Computed values

Formula, Symmetry, Functional, Result
trigonal FeZnSb2, P-3m1, r2SCAN, unscreened plasma energy of free electrons 3.91 eV; lowest plasmon 15.94 eV; plasmonic quality −ε1/ε2 at 633 nm 0.09; sunlight absorbed by an opaque piece 39 %; daylight through a 10 nm film 18 %; mean interband ε2 from 800 to 2500 nm 40
tetragonal ZrNiIrZn, I-4m2, r2SCAN, unscreened plasma energy of free electrons 4.68 eV; least unscreened plasma energy over polarisations 2.51 eV; lowest plasmon 15.43 eV; plasmonic quality −ε1/ε2 at 633 nm 0.02; sunlight absorbed by an opaque piece 42 %; daylight through a 10 nm film 23 %
tetragonal Au5Zn4In, P4/mmm, r2SCAN, unscreened plasma energy of free electrons 8.10 eV; least unscreened plasma energy over polarisations 7.57 eV; lowest plasmon 11.26 eV; plasmonic quality −ε1/ε2 at 633 nm 1.0; sunlight absorbed by an opaque piece 18 %; daylight through a 10 nm film 18 %
ZrNi4Ga2Al, R-3m, r2SCAN, unscreened plasma energy of free electrons 5.03 eV; least unscreened plasma energy over polarisations 4.61 eV; lowest plasmon 16.75 eV; plasmonic quality −ε1/ε2 at 633 nm 0.16; sunlight absorbed by an opaque piece 37 %; daylight through a 10 nm film 31 %
trigonal Ti4CAs2N, P-3m1, r2SCAN, unscreened plasma energy of free electrons 3.41 eV; lowest plasmon 21.10 eV; sunlight absorbed by an opaque piece 46 %; daylight through a 10 nm film 25 %; width of hyperbolic range 0.00 eV; mean interband ε2 from 800 to 2500 nm 32
Y2RuPd, Fm-3m, r2SCAN, unscreened plasma energy of free electrons 4.19 eV; lowest plasmon 10.99 eV; plasmonic quality −ε1/ε2 at 633 nm 0.47; sunlight absorbed by an opaque piece 39 %; daylight through a 10 nm film 36 %; mean interband ε2 from 800 to 2500 nm 39
Zr3GeAs2, Immm, r2SCAN, unscreened plasma energy of free electrons 5.14 eV; least unscreened plasma energy over polarisations 4.96 eV; lowest plasmon 18.23 eV; sunlight absorbed by an opaque piece 50 %; daylight through a 10 nm film 28 %; width of hyperbolic range 0.00 eV
trigonal Ba2N, P-3m1, r2SCAN+rVV10, unscreened plasma energy of free electrons 2.16 eV; least unscreened plasma energy over polarisations 0.95 eV; lowest plasmon 7.97 eV; interband onset 0.41 eV; sunlight absorbed by an opaque piece 73 %; daylight through a 10 nm film 55 %
orthorhombic Ag5Al, Pmmn, r2SCAN, unscreened plasma energy of free electrons 7.80 eV; least unscreened plasma energy over polarisations 7.42 eV; plasmonic quality −ε1/ε2 at 633 nm 3.5; sunlight absorbed by an opaque piece 16 %; daylight through a 10 nm film 46 %; width of hyperbolic range 0.00 eV
LaRuIn4, Cmcm, r2SCAN, unscreened plasma energy of free electrons 3.78 eV; least unscreened plasma energy over polarisations 3.01 eV; lowest plasmon 12.18 eV; plasmonic quality −ε1/ε2 at 633 nm 0.10; sunlight absorbed by an opaque piece 39 %; daylight through a 10 nm film 22 %
monoclinic Ca2Ag3Al2, C2/m, r2SCAN, unscreened plasma energy of free electrons 4.10 eV; least unscreened plasma energy over polarisations 2.55 eV; lowest plasmon 9.40 eV; plasmonic quality −ε1/ε2 at 633 nm 0.80; sunlight absorbed by an opaque piece 33 %; daylight through a 10 nm film 38 %
tetragonal LaMgCu2Al, I-4m2, r2SCAN, unscreened plasma energy of free electrons 4.98 eV; least unscreened plasma energy over polarisations 4.32 eV; lowest plasmon 12.30 eV; plasmonic quality −ε1/ε2 at 633 nm 0.42; sunlight absorbed by an opaque piece 33 %; daylight through a 10 nm film 30 %